DFT results

Q: What does DFT (PBEsol) give for TaNb₉ (110) (P4/mmm, No. 123) (6.9-Å-thick slab)?
A: The electron work function is 4.73 eV.